Calculated properties

According to r²SCAN, Al2LuLaO6 in P-3m1 (at 3 GPa) has a change in volume of -1.642 %. At the GGA-PBE level, Sn4Ni4Er3 in I-43m shows a lattice constant a of 7.655 Å. At the Stillinger-Weber (force field) level, Hg3Se2Te in P3m1 shows a shear modulus (Hill average) of 16.52 GPa, a Young's modulus (Hill average) of 44.40 GPa, an elastic constant C11 of 69.68 GPa, an elastic constant C12 of 37.33 GPa, an elastic constant C13 of 34.39 GPa and an elastic constant C33 of 75.52 GPa. According to r2SCAN+D4, rhombohedral Sb (remark: doubtful) has an energy relative to the Pm-3m structure of -64.50 meV/atom. According to r²SCAN, TiCaLiH6 in F-43m (on the lattice of LiSrTiH6) has a net magnetic moment of 0.11 μB/atom. According to CHGNet 0.3.0 (machine-learned potential), cubic perovskite SnBaO3 (+1% uniaxial strain along [111], other dimensions held) (remark: without LO-TO splitting) has a highest zone-center phonon frequency of 497 cm-1. In the lab, SnBaO3 (cubic perovskite, Pm-3m) shows a highest zone-centre phonon of 723 cm⁻¹ (single crystal, LO3 mode, flux-grown, far-IR spectroscopy). According to GGA-PBEsol, ordered Pt2Ge0.5Sn0.5 in P-6m2 has a volume of 16.0 Å³/atom. At the GGA-PBE level, Sn3KP3 in Pnma (-3.6% uniaxial strain along [010], other dimensions held) shows a hole mass (harmonic mean over directions) of 0.841 m_e and a uniaxial stress, positive in tension of -3.112 GPa.